Calculated properties

## neutral complex [ScF2(OH)(H2O)3] in water, distorted octahedral singlet complex
ωB97M-V/SMD//B3LYP-D4 with no outer waters results
minimum scandium–fluorine Wiberg bond index: 0.61
highest Wiberg bond index (WBI) between Sc and F: 0.62
Wiberg bond order of the Sc–hydroxide bond: 0.73
minimum Sc–water Wiberg bond order: 0.25
max Wiberg BO for Sc–aqua bonds: 0.26

## the gas-phase protolysis MoCl3I + HI → MoCl2I2 + HCl
r2SCAN-D4//ωB97X-D3(BJ) results
remark: the same calculation in ωB97M-V missed its lab check on activation energies; part of the path wasn't followed, so the barrier may be higher
enthalpic barrier at 298 K from infinitely separated reactants along the triplet reaction path: 39.4 kJ mol⁻¹

## amorphous Ta2O5 with 4.7 OH/nm², reaction O-H* + O-AlMe(OiPr)* → (O)2Al(OiPr)* + CH4 (later ligand exchange; following O-H* + AlMe2(OiPr) → O-AlMe(OiPr)* + CH4; the grafted Al is bonded to one O and one OH of the surface), 1.27 nm² surface cell
r2SCAN+rVV10 results
remark: may be largely strain; one patch of a glass that a learned potential made
new Al-O bond length in the product: 1.80 Å

## interfacial N dangling bond backed by two Si and one Ga, with F added, in Si3N4 on the polar faces of Al0.25Ga0.75N, 1.4 Å on the a-Si3N4 side of interface 1, Al0.25Ga0.75N(0001) metal face
TASK results
remark: one site in one model; shallow levels aren't counted; a lower structure may be missing; the passivant doesn't stay bonded at the defect; the defect moves or rebonds away from this site; the carrier is trapped on other atoms nearby
lowest-energy charge state with the Fermi level at the Al0.25Ga0.75N valence band edge: 1 e
thermodynamically stable charge state at EF = E_CBM in Al0.25Ga0.75N: -2 e

## tetragonal rutile SnO2, Al_Sn–Al_Sn complex, lowest-energy configuration for each charge state
HSEsol results
remark: the supercell may bias an open shell's anisotropy; not checked against measurements
lowest principal value of the force dipole tensor at defect charge q = 0 (positive when it dilates the crystal): -25.0 eV
middle principal value of the elastic dipole tensor Pij at q = 0 (positive = expands the crystal): -16.8 eV
maximum eigenvalue of the elastic dipole tensor Pij for q = 0 (positive = expansive): -15.9 eV

## hydroxylated wurtzite ZnO(0001), with 5.6 bridging OH per nm², surface O atom (bonded to Zn, and to Sn of the adsorbate; 0.6 Å above the adsorbate-free surface's top heavy atom) beside the adsorbed product of the step O-H* + SnI4 → O-SnI3* + HI, coverage 0.92 per nm²
PBEsol ΔSCF on r2SCAN+rVV10 geometries results
remark: its lab check passed, but had no case like this; the slab has an unscreened polarization field; the slab's own field lowers the top's lines by roughly 0.2 eV against the substrate's; the product may have lower forms
O 1s core ionization energy (relative to the vacuum level of the surface with no adsorbate, calibrated using one experimental peak): 532.88 eV
O 1s core-level shift with respect to the substrate line: -0.64 eV

## 3C-SiC, Zn_Si defect, 3C polytype, charge +1, spin 3/2, about Td symmetry, nucleus: Si with 4 C at 1.88 to 1.89 Å, 4.64 Å from the atom with the most spin, mean of 12 alike
r2SCAN on HSE06 geometries results
Voronoi atomic spin population ρ: 0.004 electrons

## aluminum-doped ZnTe (F-43m) with a dopant concentration of 2.8×10²⁰ atoms/cm³ (1.56% of the zinc replaced), neutral dopants in a periodic supercell, lattice constants fixed at the undoped r2SCAN+rVV10 values, without SOC
TASK on r2SCAN geometries results
remark: the same calculation in HSE06 missed its lab check; the sampled k-points may miss some valleys
Fermi level position above the VBM: 2.992 eV
energy upshift ΔE of the fundamental absorption edge: 0.411 eV
electron Drude effective mass: 0.257 m₀
intraband plasma frequency: 1.22 eV

## gaseous Cd(OH)2, name: dihydroxocadmium
binary-encounter-Bethe (BEB) theory on G0W0 levels//ωB97X-D3(BJ) results
remark: not checked against measurements
total ionization cross section at an incident electron energy of 12 eV: 0.225 Å²
total ionization cross section at an incident electron energy of 15 eV: 1.07 Å²
total ionization cross section at an incident electron energy of 20 eV: 2.65 Å²
total ionization cross section at an incident electron energy of 30 eV: 5.27 Å²
total ionization cross section at an incident electron energy of 50 eV: 7.82 Å²
total ionization cross section at an incident electron energy of 70 eV: 8.67 Å²

## subsurface N interstitial in Ru(10-11), weakest-bound of 7 N_ads per cell (10.6 nm⁻²) taken to its lowest-energy N_sub site ≤ 2.15 Å deep, the rest remaining N_ads
BEEF-vdW on rescaled rev-vdW-DF2 geometries results
remark: the same calculation in rev-vdW-DF2 missed its lab check on pure metals; reference state: metastable, as a structure with two adatoms bonded lies lower
energy referenced to nitrogen adsorbed on the surface: 0.19 eV

## A-type La2O3, V_O–Zr_La complex, charge +2, spin 1/2, on the O site with 4 La at a mean 2.39 Å, about C3v symmetry, nucleus: O with 6 La at 2.63 to 2.80 Å, 2.63 Å from the atom with the most spin, mean of 3 alike
HSE06 results
¹⁷O Fermi contact term: -4.01 MHz
¹⁷O anisotropic HFCC A_aniso (A∥ = A_iso + 2A_aniso): -1.47 MHz
CQ(¹⁷O): 0.55 MHz
quadrupole asymmetry parameter: 0.68
Voronoi atomic spin population ρ: 0.037 electrons
l = 1 component of the spin population in the atom's PAW sphere: 0.004 electrons

## bare, unpassivated (100) MgO, Cl atom (in Cl3Si; bonded to Si; Cl-Si 2.03 Å; one of 2 alike) of the adsorbed product of the step Si2Cl6 → SiCl3* + SiCl3* (SiCl3 = trichlorosilyl), adsorbed at an areal density of 0.71/nm²
HSE06 ΔSCF on r2SCAN+rVV10 geometries results
remark: its lab check passed, but had no case like this; the product may have lower forms
Cl 2p3/2 core ionization energy (relative to the vacuum level of the surface with no adsorbate, calibrated using one experimental peak): 204.92 eV

## a 2-atom Mg cluster on TiN(111), with a full layer of NH in the places of the next N, lowest flat-lying form
r2SCAN+rVV10 results
remark: an idealized termination
shortest Mg-Mg internuclear distance in the cluster: 2.98 Å
shortest bond length to surface N: 2.09 Å
cluster net charge from Bader analysis: 2.30 e
net spin magnetisation of the cluster by Hirshfeld partitioning: 0.0 μ_B
energy to detach the cluster from the support with its shape held frozen (positive if bound): 3.41 eV

## substitutional Cl at the Σ5(310)[001] symmetric tilt grain boundary in fcc Cu, 0.20 nm² of GB area per Cl atom, stretched perpendicular to the GB plane at 0 K, in-plane lattice parameters fixed, bicrystal of 40 sites, 3.6 Å minimum width, GBs 12 Å apart, strain measured from the undoped bicrystal length, tension taken as positive
PBEsol results
tensile stress at 0% strain: -5.3 GPa
tensile stress at 3% strain: 0.4 GPa
tensile stress at 6% strain: 4.9 GPa
tensile stress at 9% strain: 8.6 GPa
tensile stress at 12% strain: 11.2 GPa
tensile stress at 12.75% strain: 11.6 GPa

## GaSb (F-43m), interstitial Zn at the Ga core of the 90° Shockley partial, Burgers vector 1/6⟨112⟩, line along ⟨110⟩, glide plane (111), core structure: glide set, with the double-period reconstruction, one defect per 17.3 Å of line
dielectric-dependent r2SCAN hybrid on r2SCAN geometries results
remark: the same calculation in r2SCAN missed its lab check in Si; an electronic state is unsure
binding energy to the dislocation in charge state 0 (positive = attractive): 0.74 eV

## Ge(100)-(2×1), with one H on each dimer atom, etch step (*Ge)2GeF2 + HF(g) + HF(g) → (*Ge)GeF3 + *GeH + HF(g) (HF breaking the Ge-Ge back bond, with a second HF as the proton's relay; once the site has reacted with 1 HF), 1.28 nm² cell
r2SCAN+rVV10 results
zero-point energy correction to the barrier relative to the adsorbed reactant: -0.16 eV
ΔZPE (separated reactants → TS): 0.00 eV
zero-point energy correction to the co-adsorption energy of the two reactant molecules: 0.16 eV
ΔZPE of reaction (isolated reactants to isolated products): 0.00 eV